DFT results

Task: estimate the HSE06 result for the (0001) surface of Sc4Rh2Ga (R-3m) (21.8 Å film).
Answer: work function 2.79 eV

Task: estimate the PBEsol result for Pb8SeS5Te2 (Fmm2).
Answer: mean atomic volume 28.0 Å3/atom

Q: What does PET-MAD-S 1.6 (machine-learned potential) give for Al7GaN4P4 (P1)?
A: The mean atomic volume is 14.8 Å3/atom.

Task: estimate the mBEEF result for Pt_Ni in NiIn2Te4 (I-4) (1 out of 5) (remark: doubtful: it includes the strain energy of another functional's geometry).
Answer: substitution energy E_sub -0.17 eV

Q: What does PBEsol give for Cs2AsF5 (I4mm)?
A: The C33 is 31.11 GPa, the C44 is 6.70 GPa, the ν_VRH is 0.321, the longitudinal acoustic velocity (polycrystalline average) is 2.530 km/s, the polycrystalline shear wave velocity is 1.299 km/s and the Debye temperature (elastic) is 153.9 K.

Q: What does r2SCAN give for Zr3TiCo2Ni2Ge4 (Pm)?
A: The average distance between Zr and its 16 nearest neighbours is 3.028 Å and the average distance between Ti and its 16 nearest neighbours is 2.989 Å.

Task: estimate the HISS result for ordered CoGe0.5Si0.5 (R3).
Answer: calculated HOMO-LUMO gap 0.000 eV

Q: What does SevenNet-l3i5 (machine-learned potential) give for a (100) slab of Hf2WSi2 (P4/mbm) (d_slab = 13.2 Å)?
A: The surface formation energy is 2.32 J/m².

Q: What does vdW-DF-C09 give for CsTlTaCl6 (P3m1)?
A: The heat of formation is -1.71 eV per atom.

Task: estimate the r2SCAN result for a (100) slab of LaAuN (P4/nmm) (d_slab = 9.1 Å).
Answer: surface formation energy 1.32 J/m²

Task: estimate the r2SCAN result for Pb3Se2Te (P2/m).
Answer: calculated minimum direct band gap 0.507 eV

Q: What does r2SCAN+D3(BJ) give for TiWO3 (C2/m)?
A: The heat of formation is -2.35 eV per atom.

Task: estimate the MACE-MPA-0 (machine-learned potential) result for CaLa5 (P4/mmm).
Answer: mean atomic volume 37.7 Å3/atom

Task: estimate the HSE06 result for a (110) slab of Y4Ag3Zn (P4/mmm) (d_slab = 5.0 Å) (remark: doubtful).
Answer: D(E) averaged from about 0.2 eV below to about 0.2 eV above E_F 0.816 states/eV per atom

Q: What does mTASK give for a (100) slab of Cd3STe2 (Imm2) (d_slab = 11.1 Å)?
A: The calculated band gap is 2.72 eV.

Q: What does r2SCAN+SOC give for a (11-20) slab of Na2CdSTe (P3m1) (d_slab = 11.4 Å)?
A: The conduction band minimum below the vacuum level is 2.79 eV.